BeZn₃S₂Se₂ (space group Amm2) by PET-OMat-S (machine-learned potential) => softest optical mode frequency at q = 0 (negative if unstable) 60.97 1/cm
MAX-phase Zr₂InN, +1.5% (0001) biaxial strain by WC => average DOS within approximately ±0.2 eV of the Fermi level 0.444 states/eV per atom
GaBAsSb (space group I2₁2₁2₁) by HSE => E_form 0.01 eV/atom
AlB2 (space group P6/mmm), +1% uniaxial strain along [0001], other dimensions held by HSE => average DOS within approximately ±0.2 eV of the Fermi level 0.110 states/eV per atom, energy difference ΔE with respect to the unstrained lattice 0.956 meV atom⁻¹, uniaxial stress (tension positive) 3.626 GPa
MgGeN₂ (magnesium germanium nitride) (space group R3̄m), -3% (101̄0) biaxial strain by r²SCAN => energy difference ΔE with respect to the unstrained lattice 28.87 meV atom⁻¹, avg. in-plane stress (+ = tension) -16.82 GPa
In3BP4 (space group P-4m2) by MACE-MPA-0 (machine-learned potential) => softest optical mode frequency at q = 0 (negative if unstable) 55.59 1/cm
cassiterite (tin dioxide), +2.4% strain along the [100] axis, no transverse cell relaxation by GGA-PBEsol => energy difference ΔE with respect to the unstrained lattice 4.861 meV atom⁻¹, uniaxial stress (tension positive) 5.236 GPa
MgPb₄TeS₃Se (space group Cm) by r²SCAN => reciprocal of the direction-averaged inverse hole effective mass 0.268 m_e, maximum zone-centre vibrational frequency of the computational cell 230.1 1/cm, E_mix (ref. MgPb₄S₄Se and MgPb₄Te₄Se, both C2/m) 25.06 meV atom⁻¹
Al₃B₂P₅ (space group Imm2) by AM05 => E_form -0.30 eV/atom
intermetallic Ir₂Ni (space group P3̄m1), uniaxially strained by +1% along [112̄0] by HISS => net magnetic moment μ 0.36 μB/atom
Zn₂Ge₂P₃Sb (space group C2), uniaxially strained by -2.4% along [010] by GGA-PBEsol => computed band gap 0.57 eV
RbKBaSrBr6 (space group R3), on the lattice of RbKBaSrI6 by GGA-PBEsol => average electronic part of the relative permittivity 2.479, orientationally averaged refractive index in the long-wavelength limit 1.574, birefringence (n_e − n_o) -0.001